Computed values

transition-state theory on r2SCAN+rVV10 run on H-terminated Si(100)-(2×1), one H per surface dimer atom, Mo(CO)6 adsorbed, supercell area 1.18 nm², p_gas = 10 Pa (remark: not checked against measurements) finished: log10 of the equilibrium fractional coverage by the intact molecule at 250 °C, ignoring reactions = -9.6
transition-state theory on rev-vdW-DF2//r2SCAN+rVV10 run on clean (110) surface of tungsten, tetrakis(dimethylamido)hafnium adsorbed on a full inhibitor layer of butanoic acid (bound by nPrCOOH → C4H7O* + O* + ½ H2; 4.0 per nm²), supercell area 1.48 nm², p_gas = 10 Pa (remark: not checked against measurements; with estimated vibrations) finished: log10 of the equilibrium fractional coverage by the intact molecule at 250 °C, ignoring reactions = -8.6
transition-state theory on rev-vdW-DF2//r2SCAN+rVV10 run on amorphous SiO2 with 4.1 OH per nm², MoCl5 adsorbed on a full inhibitor layer of pinacolborane (bound by HBpin + H* → BC6H12O2* + H2; 2.8 per nm²), less one molecule per cell,, 1.45 nm² cell, gas at 10 Pa (remark: not checked against measurements; one patch of a glass that a learned potential made; the slab has a lower form; with estimated vibrations) finished: log10 of the equilibrium fractional coverage by the intact molecule at 400 °C, ignoring reactions = -8.6
transition-state theory on optB88-vdW//r2SCAN+rVV10 run on Co(0001) slab carrying a complete H adlayer in the fcc hollows, (dimethylamino)trimethylsilane adsorbed, supercell area 0.84 nm², p_gas = 10 Pa (remark: not checked against measurements; another reaction may be faster) finished: log10 of the equilibrium fractional coverage by the intact molecule at 250 °C, ignoring reactions = -6.0
transition-state theory on optB88-vdW//r2SCAN+rVV10 run on Cu2O(100) with 5.6 bridging OH per nm² (a model of copper's native oxide), carrying the product of O-H* + RuO4 → O-RuO3(OH)*, H2 adsorbed, supercell area 1.43 nm², p_gas = 10 Pa (remark: not checked against measurements; the precursor's own reaction is doubtful) finished: log10 of the equilibrium fractional coverage by the intact molecule at 250 °C, ignoring reactions = -7.7
transition-state theory on ωB97M-V//r2SCAN+rVV10 run on amorphous Al2O3 with 7.2 OH per nm², HCOOH adsorbed, 1.11 nm² cell, gas at 10 Pa (remark: not checked against measurements; includes a surface proton's move; one patch of a glass that a learned potential made; the slab has a lower form) finished: log10 of the equilibrium fractional coverage by the intact molecule at 250 °C, ignoring reactions = -1.8
transition-state theory on optB88-vdW//r2SCAN+rVV10 run on bare Cu(111), tetrakis(dimethylamido)hafnium adsorbed on a full inhibitor layer of benzenethiol (bound by PhSH → C6H5S* + ½ H2; 5.4 per nm²), 1.48 nm² cell, gas at 10 Pa (remark: not checked against measurements; with estimated vibrations) finished: log10 of the equilibrium fractional coverage by the intact molecule at 250 °C, ignoring reactions = -7.5
transition-state theory on r2SCAN+rVV10 run on clean (0001) surface of ruthenium, H2O adsorbed on a full inhibitor layer of methoxytrimethylsilane (bound by SiMe3(OMe) → SiC4H11O* + ½ H2; 2.5 per nm²), supercell area 1.57 nm², p_gas = 10 Pa (remark: this method missed its lab check on layers' densities and losses; includes a rearrangement of the surface; some of the layer's molecules broke further as it was packed) finished: log10 of the equilibrium fractional coverage by the intact molecule at 250 °C, ignoring reactions = -8.6
transition-state theory on optB88-vdW//r2SCAN+rVV10 run on a-Si3N4 surface bearing 4.3 NH2 groups and 4.3 NH groups per nm², (ethylcyclopentadienyl)(pyrrolyl)ruthenium adsorbed on a full inhibitor layer of acetylacetone (enol) (bound by Hacac + NH2* → C5H7O2* + NH3; 3.4 per nm²), less one molecule per cell,, supercell area 1.16 nm², p_gas = 10 Pa (remark: not checked against measurements; one patch of a glass that a learned potential made; the slab has a lower form; with estimated vibrations) finished: log10 of the equilibrium fractional coverage by the intact molecule at 250 °C, ignoring reactions = -4.5
transition-state theory on optB88-vdW//r2SCAN+rVV10 run on TiN (100), bare, butylphosphonic acid adsorbed, supercell area 1.16 nm², p_gas = 10 Pa (remark: not checked against measurements; the adsorbed molecule has all but reacted) finished: log10 of the equilibrium fractional coverage by the intact molecule at 250 °C, ignoring reactions = -2.4
transition-state theory on r2SCAN+rVV10 run on amorphous WO3 with 4.1 OH per nm² (a model of tungsten's native oxide), RuO4 adsorbed, 1.46 nm² cell, gas at 10 Pa (remark: not checked against measurements; one patch of a glass that a learned potential made) finished: log10 of the equilibrium fractional coverage by the intact molecule at 250 °C, ignoring reactions = -5.9
transition-state theory on optB88-vdW//r2SCAN+rVV10 run on amorphous HfO2 with 6.7 OH per nm², isopropanol adsorbed, 1.19 nm² cell, gas at 10 Pa (remark: not checked against measurements; one patch of a glass that a learned potential made) finished: log10 of the equilibrium fractional coverage by the intact molecule at 250 °C, ignoring reactions = -1.8
transition-state theory on r2SCAN+rVV10 run on pristine Ge(100) with tilted dimers in a p(2×2) arrangement, SiHCl3 adsorbed, supercell area 1.28 nm², p_gas = 10 Pa finished: log10 of the equilibrium fractional coverage by the intact molecule at 250 °C, ignoring reactions = -8.1
transition-state theory on r2SCAN+rVV10 run on fully OH-covered 4H-SiC(0001) with one OH on each top Si site, MoF6 adsorbed, supercell area 0.98 nm², p_gas = 10 Pa (remark: not checked against measurements; an electron probably moves on adsorption; on the hexagonally stacked one of this polytype's two terraces) finished: log10 of the equilibrium fractional coverage by the intact molecule at 250 °C, ignoring reactions = -8.2
transition-state theory on ωB97M-V//r2SCAN+rVV10 run on amorphous TiO2 film surface with an areal OH density of 4.1/nm², pyridine adsorbed, supercell area 1.46 nm², p_gas = 10 Pa (remark: not checked against measurements; one patch of a glass that a learned potential made) finished: log10 of the equilibrium fractional coverage by the intact molecule at 250 °C, ignoring reactions = -0.6
transition-state theory on optB88-vdW//r2SCAN+rVV10 run on clean (110) surface of molybdenum, tetrakis(dimethylamido)molybdenum adsorbed on a full inhibitor layer of butanethiol (bound by BuSH → C4H9S* + ½ H2; 5.9 per nm²), less one molecule per cell,, supercell area 1.54 nm², p_gas = 10 Pa (remark: not checked against measurements; its electronic state is in doubt; with estimated vibrations) finished: log10 of the equilibrium fractional coverage by the intact molecule at 250 °C, ignoring reactions = -7.7
transition-state theory on r2SCAN+rVV10 run on hydroxylated m-ZrO2(-111) with 4.5 bridging OH/nm², MoCl5 adsorbed on a full inhibitor layer of bis(dimethylamino)dimethylsilane (bound by SiMe2(NMe2)2 + H* → SiC4H12N* + C2H7N; 2.3 per nm²), supercell area 1.33 nm², p_gas = 10 Pa (remark: not checked against measurements; the reference layer relaxed to a lower form; with estimated vibrations) finished: log10 of the equilibrium fractional coverage by the intact molecule at 400 °C, ignoring reactions = -10.3